DFT results

molybdenum hemicarbide in Pbcn, Cl(i) migration, in the direction of most rapid transport, [001] by r2SCAN+rVV10 + harmonic transition-state theory on rescaled r2SCAN geometries and vibrations (remark: not checked against measurements; the lowest interstitial has a host atom off its site, which may take a high barrier to reach; in the undisturbed crystal it would dissolve less, bind to vacancies more strongly and perhaps move faster; the small cell strains the saddle, raising its energy; one saddle of the network is mostly a move of host atoms, with an assumed prefactor; most of the impurity would be trapped at vacancies, so a measured diffusivity would be lower; reaching this path from the most stable site may cost more) => log10 diffusivity (m²/s, T = 100 °C) -15.5, log10 diffusivity (m²/s, T = 400 °C) -11.7, log10 diffusivity (m²/s, T = 800 °C) -9.9, diffusion activation energy Q (from the slope of the Arrhenius plot at 400 °C) 0.64 eV, log10 of the diffusion pre-exponential factor D0 (m²/s) at 400 °C -6.9
TiTaN2 in I4_1/amd, F(i) migration, direction of lowest diffusivity, approximately isotropic by r2SCAN + harmonic transition-state theory (remark: not checked against measurements; the real crystal is probably full of vacancies, unlike this ideal one; most of the impurity would be trapped at vacancies, so a measured diffusivity would be lower) => log10 diffusivity (m²/s, T = 100 °C) -21.0, log10 diffusivity (m²/s, T = 400 °C) -14.7, log10 diffusivity (m²/s, T = 800 °C) -11.8, diffusion activation energy Q (from the slope of the Arrhenius plot at 400 °C) 1.03 eV, log10 of the diffusion pre-exponential factor D0 (m²/s) at 400 °C -7.0